First-principles data

Within SevenNet-l3i5 (machine-learned potential), HfTiN2O in No. 9 is found to have an energy of formation of -2.07 eV per atom.
Within PBE, the (1 1 0) facet of thortveitite-type cadmium diarsenate (16.7 Å film) is found to have an ionization potential of 7.24 eV.
Within PBEsol, Pt2Si in Fmmm (under +1.2% of biaxial strain in the (110) plane) is found to have a density of states within about 0.4 eV of the Fermi level of 0.268 states/eV per atom.
Within PBE, the (0 1 0) facet of GeSc2SeTe3 in No. 44 (5.9 Å film) is found to have a surface energy of 0.18 J/m².